Computed values

Compound  Symmetry  Functional  E_f [eV per atom]
W2NiC2  Pnma  r2SCAN meta-GGA  0.19